First-principles data

Crystal & Symmetry & System & Theory & Remark & Result \\
\hline
am-Ga$_{2}$O$_{3}$ & - & O atom (neighbours Ga at 1.87 Å (which has 4 O), Ga at 1.91 Å (4 O), Ga at 1.94 Å (4 O); 2.06 Å from the defect) at an O vacancy (charge +2; the missing O was bonded to 3 Ga; nearest metals Ga at 1.9 Å, Ga at 2.0 Å, Ga at 2.1 Å, Ga at 2.7 Å and Ga at 2.9 Å) & r2SCAN & not checked against measurements; a learned potential made the glass; without the cell's charged background, about 0.2 eV higher per unit of positive charge; with the core hole its sign may differ & initial-state O 1s binding-energy shift (relative to its element's mean in the defect-free film) 0.93 eV; initial-state O 1s binding-energy shift (relative to the same atom without the defect) 0.67 eV \\
CO(ads) on Mo(321) & - & - & rev-vdW-DF2 & this method missed its lab check & adsorption energy (negative if bound) -2.23 eV; formation energy (against CH4(g), H2O(g) and H2(g)) 0.52 eV \\
HfO$_{2}$/SiO$_{2}$ bilayer on (110) silicon & - & O atom (bonded to 3 Si at 1.77 to 1.96 Å; 2.0 Å from the defect's centre; 1.0 Å into the amorphous SiO2 from the Si/SiO2 interface at the channel's upper face) at a Si dangling bond (backed by three Si, a centre of the Pb family) (charge +1; 0.5 Å into the Si from the Si/SiO2 interface at the channel's upper face) in a stack & HSE06 & one small model of the interface & intrinsic-atomic-orbital (IAO) charge of O (ground state) -0.82 e \\
Al$_{3}$Sc (L12, Cu3Au structure type), Σ5 (310)[001] symmetric tilt GB, W on Al site & - & substituting for Al 1.2 Å from the boundary plane, one solute atom per 1.06 nm² & r2SCAN & not checked against measurements & segregation energy from a substitutional site in bulk Al3Sc (negative if bound) -0.67 eV \\
substitutional N on the O site in amorphous In-Ga-O (In:Ga = 1:1) & - & at an O site originally bonded to Ga at 1.89 Å, Ga at 1.92 Å, In at 2.16 Å, Ga at 2.20 Å & HISS & a learned potential made the glass; not checked against measurements, and a related check on crystals missed; a single hole may be bound too weakly; one site in one model & transition level below conduction band (0/-1) 1.38 eV; transition level above valence band (0/-1) 2.41 eV \\
methylated silica glass (SiCOH) with three Si atoms for every two methyl groups (simulation cell Si$_{27}$C$_{18}$O$_{45}$H$_{54}$) & - & reaction Si-CH3 + HCl → Si-Cl + CH4 of one molecule with one Si-CH3 bond, at one 1.83 Å bond picked for a low transition state, with the attacked Si bonded to 3 O and 1 C, and the leaving C to 3 H and 1 Si at angles of 111°, 111° and 111° to the bond, at the transition state & r2SCAN+rVV10 & the glass is a bond-switching model & Bader charge of the attacked Si 3.16 e; Bader charge of the leaving C -0.48 e; Bader charge of the molecule's Cl -0.70 e; Bader charge of the transferred H 0.10 e \\
wurtzite AlN & P6$_{3}$mc, No. 186 & N interstitial complexed with a Si-for-Al substitution, in its lowest form at each charge & HSE06 & the pair may not be bound; not checked against measurements & transition level above valence band (+2/+1) 1.27 eV; pressure coefficient of the transition level's height above the valence band (+2/+1) -12 meV/GPa; pressure coefficient of the transition level's depth below the conduction band (+2/+1) 56 meV/GPa \\
diamond cubic Si & Fd-3m & interstitial Zn, charge +1, spin 1/2, about Td symmetry, nucleus: Si with 4 Si at 2.35 to 2.36 Å, 4.83 Å from the atom with the most spin, mean of 4 alike & PBEsol on HSE06 geometries & probably depends on the cell's size; the isotropic part lacks core polarization & isotropic ²⁹Si hyperfine coupling a -58.3 MHz; axial ²⁹Si hyperfine coupling b (A∥ = a + 2b) -4.24 MHz \\